Computed values

According to DFT (r2SCAN), Tc on Zr's site in monoclinic ZrO2 (P21/c) (net spin 2 μB at charge -3 and 1 μB at charge -4, in a metastable form at charge -4) (remark: one charge is never the lowest (negative U); the spin is unsure; one charge would lose its carrier to a band; the host also self-traps holes; such energies were too low in their lab check) has a vertical transition energy for radiative hole capture, initial charge state -4 of 3.20 eV.
According to DD-r2SCAN, vanadium substituting for Ga in beta-Ga2O3 (Ga sublattice position coordinated by 6 O atoms, mean separation 2.00 Å, total spin magnetization 1 μB (charge state +1), 2 μB (charge state 0)) (remark: such values missed their lab check) has a vertical emission energy for recombination of a conduction band electron with the defect in charge state +1 of 1.76 eV and an E_opt (vertical), electron photoionization to the conduction band from charge 0 of 3.90 eV.
At the DD-r2SCAN level, As on Si's site next to B on C's site in 4H-SiC (P63mc) (on the quasi-cubic site of C and the quasi-cubic site of Si, net spin 1 μB at charge +1 and 0 μB at charge 0) (remark: such values missed their lab check) shows a vertical emission energy for recombination of a conduction band electron with the defect in charge state +1 of 2.89 eV and a vertical optical ionization energy, hole to the valence band, initial charge state +1 of 0.61 eV.
At the hybrid DFT (HSE06) level, a H interstitial neighboring C substituting for O (H(i)–C(O)) in hafnium zirconium oxide HfZrO4 (Pc, No. 7) (2Hf+2Zr-coordinated O site (mean 2.19 Å), net spin polarization 1 μB in the 0 charge state and 0 μB in the -1 charge state, 0 state taken in its metastable configuration) (remark: one charge is never the lowest (negative U); the host also self-traps holes; such energies were too low in their lab check) shows a vertical transition energy for radiative hole capture, initial charge state -1 of 1.44 eV and a vertical optical ionization energy, hole to the valence band, initial charge state 0 of 3.57 eV.
At the HISS level, Co substituting for Sn (Co(Sn)) in rutile SnO2 (P42/mnm, No. 136) (total spin moment of 3 μB in the 0 charge state and 4 μB in the -1 charge state, with a metastable structure in the 0 charge state) (remark: such values missed their lab check) shows a vertical emission energy for recombination of a conduction band electron with the defect in charge state 0 of 2.06 eV, an E_opt (vertical), electron photoionization to the conduction band from charge -1 of 3.92 eV, a vertical transition energy for radiative hole capture, initial charge state -1 of 0.14 eV and a vertical optical ionization energy, hole to the valence band, initial charge state 0 of 1.99 eV.
At the DFT (r2SCAN) level, W substituting for Al (W(Al)) in wurtzite AlN (net magnetization 1 μB (q = +2), 2 μB (q = +1)) (remark: such energies were too low in their lab check) shows a vertical emission energy for recombination of a conduction band electron with the defect in charge state +2 of 2.38 eV, an E_opt (vertical), electron photoionization to the conduction band from charge +1 of 3.88 eV, a vertical transition energy for radiative hole capture, initial charge state +1 of 1.03 eV and a vertical optical ionization energy, hole to the valence band, initial charge state +2 of 2.52 eV.
At the DD-r2SCAN level, S substituting for O (S(O)) in alpha-quartz GeO2 (P3121, No. 152) (total spin moment of 0 μB in the +2 charge state and 1 μB in the +1 charge state, with a metastable structure in the +2 charge state) (remark: the same atoms are lower as another defect; a lower electronic state was found; such values missed their lab check) shows a vertical emission energy for recombination of a conduction band electron with the defect in charge state +2 of 2.31 eV and a vertical optical ionization energy, hole to the valence band, initial charge state +2 of 5.52 eV.
At the hybrid DFT (HSE06) level, a H interstitial neighboring Zn substituting for Al (H(i)–Zn(Al)) in sapphire (Al2O3) (net magnetization 1 μB (q = -1), 0 μB (q = -2)) (remark: one charge is never the lowest (negative U); the pair isn't bound at some charges; such energies were too low in their lab check) shows a vertical emission energy for recombination of a conduction band electron with the defect in charge state -1 of 0.77 eV, an E_opt (vertical), electron photoionization to the conduction band from charge -2 of 4.85 eV, a vertical transition energy for radiative hole capture, initial charge state -2 of 3.26 eV and a vertical optical ionization energy, hole to the valence band, initial charge state -1 of 7.34 eV.
At the DD-r2SCAN level, C substituting for O (C(O)) in hafnium oxide HfO2 (Pca21, No. 29) (O site surrounded by 3 Hf atoms averaging 2.10 Å away, m_tot(q = +1) = 1 μB, m_tot(q = 0) = 0 μB, q = +1 not in its ground-state configuration) (remark: such values missed their lab check) shows a vertical emission energy for recombination of a conduction band electron with the defect in charge state +1 of 2.22 eV, an E_opt (vertical), electron photoionization to the conduction band from charge 0 of 4.57 eV, a vertical transition energy for radiative hole capture, initial charge state 0 of 2.30 eV and a vertical optical ionization energy, hole to the valence band, initial charge state +1 of 4.65 eV.
According to DFT (r2SCAN), P substituting for Si neighboring P substituting for Si (P(Si)–P(Si)) in beta-Si3N4 (net magnetization 0 μB (q = +2), 1 μB (q = +1)) (remark: one charge is never the lowest (negative U); the pair isn't bound at some charges; such energies were too low in their lab check) has a vertical emission energy for recombination of a conduction band electron with the defect in charge state +2 of 1.10 eV, an E_opt (vertical), electron photoionization to the conduction band from charge +1 of 4.16 eV, a vertical transition energy for radiative hole capture, initial charge state +1 of 0.83 eV and a vertical optical ionization energy, hole to the valence band, initial charge state +2 of 3.88 eV.
According to HISS, Cr substituting for Ti (Cr(Ti)) in rutile TiO2 (P42/mnm, No. 136) (net magnetization 0 μB (q = +2), 1 μB (q = +1)) (remark: a lower electronic state was found; depends on the cell's size; such values missed their lab check) has a vertical emission energy for recombination of a conduction band electron with the defect in charge state +2 of 2.50 eV.
At the DD-r2SCAN level, an In monovacancy neighboring Mg substituting for In (V(In)–Mg(In)) in bixbyite In2O3 (In sites: CN = 6 to O, d_avg = 2.18 Å, and CN = 6 to O, d_avg = 2.19 Å, M = 3 μB (q = +1), 2 μB (q = 0)) (remark: the same atoms are lower as another defect; such values missed their lab check) shows a vertical emission energy for recombination of a conduction band electron with the defect in charge state +1 of 1.05 eV and an E_opt (vertical), electron photoionization to the conduction band from charge 0 of 3.17 eV.